We ran one-shot HSE06 on r²SCAN+rVV10 orbitals and geometries on a freestanding (110)-oriented tetragonal HfO$_2$ (P42/nmc) thin film with a thickness of 6 cation layers (indexed in a 3.6 × 3.6 × 5.2 Å basis, double-sided NH$_3$ adsorption, 2 per side per 26 Å² cell) (remark: not checked against measurements; the film left that phase as it relaxed, and what it became depends on the search; the phase may yet survive in DFT) and found that its slab energy in excess of the bulk crystal and free NH$_3$ at 0 K, divided by the total area of both surfaces is 0.327 J/m^2 and its relative energy (references: bulk monoclinic P21/c and free NH$_3$, 0 K) is 244.0 meV per cation.